DFT results

derived from AMSET without the carriers' screening of phonons (r²SCAN's bands fitted to HSE06's, with spin-orbit coupling), and from the phonons' Boltzmann equation (r²SCAN) gives ScAlCO [R-3m] (temperature: 300) a peak dimensionless figure of merit for electron carriers at room temperature with the calculated phonon thermal conductivity κph of 0.0316. HSE06, with r²SCAN's spin-orbit correction gives CaGeO3 wollastonite [P-1, triclinic] (wavelength: 193, thickness: 2000, diameter: 50, bias: 3, gap: HSE06, bands: semilocal, electron mobility: 32) (remark: with an input set by hand) a computed energy gap of the photodiode's absorbing layer of 5.42 eV. r²SCAN's bands fitted to HSE06's (with spin-orbit coupling) predicts that Cu2BeSnTe4 [I-4, tetragonal] has an Eg used (HSE06+SOC) of 0.56 eV. r²SCAN+U predicts that Mg2MnNb2O8 [C2/c, monoclinic] has a largest local moment of 4.20 μ_B, a magnetization of 0.00 T and an energy gain of the FM state over the most stable alternative spin configuration of -2 meV per magnetic atom. r2SCAN predicts that La3Cu2Ge4 [C2/m, monoclinic] has a volume of 22.5 A^3/atom. HSE06 predicts that Cd2GeO4 [Pnma, orthorhombic] has an electronic contribution to the dielectric constant of 3.13, a frequency of the lowest Γ-point optical mode of 42 1/cm and a highest zone-centre phonon wavenumber with the longitudinal-optical (LO) correction of 808 1/cm. DD-RSH-CAM with spin-orbit coupling gives Ag2ZnIn2S5 [Cm] a computed minimum direct energy gap less the fundamental gap with the dielectric-dependent range-separated hybrid DD-RSH-CAM of 0.00 eV. r²SCAN+U with independent particles and r²SCAN+U's gap, where absorption reaches 1 per μm predicts that MgMnSiO4 olivine (remark: by direct transitions alone, 1.06 eV above the indirect gap) has a photon energy at α = 1 × 10⁴ cm⁻¹ of 4.65 eV. G0W0 from r²SCAN predicts that MnV2O5 [Cmcm] (start: r²SCAN) has a G0W0 quasiparticle band gap (r2SCAN starting point) of 2.91 eV, a minimum spin-conserving direct band gap (r2SCAN+G0W0) of 2.91 eV, a spin splitting of the conduction band edge (r2SCAN+G0W0) of 0.00 eV and an energy separation between the spin-up and spin-down valence band maxima in single-shot GW starting from r2SCAN of 0.00 eV. r²SCAN+rVV10 gives KAg2PS4 [I-42m, tetragonal] a G-modulus of 16 GPa and a Young modulus of 42 GPa. G0W0 from r²SCAN gives Pd5TlP [P4/mmm, tetragonal] a hot-electron lifetime at 2 eV (G0W0) of 11.8 fs, a λ_IMFP of electrons at an energy of 2 eV (G0W0) of 8.2 nm, a λ_IMFP of electrons at an energy of 5 eV (G0W0) of 2.0 nm, a hot-hole lifetime at 2 eV (G0W0) of 12.0 fs and a hole λ_inel (2 eV, G₀W₀) of 2.3 nm. AMSET without the carriers' screening of phonons (r²SCAN's bands fitted to HSE06's, with spin-orbit coupling) predicts that MgSc2Te4 [Fd-3m] has an AMSET hole drift mobility at room temperature of 71 cm2/V·s, an AMSET power factor S²σ at optimal hole doping at room temperature of 6.5 μW/(cm K²), a p-type Seebeck coefficient S (10¹⁹ cm⁻³, 300 K, AMSET) of 239 μV K⁻¹, a figure of merit zT at room temperature and optimal hole doping, using an assumed value of κl of 0.17, a μh (AMSET, 300 K, second-best axis) of 71 cm2/V·s and a hole POP scattering rate at room temperature (undoped crystal) of 50.6 per ps.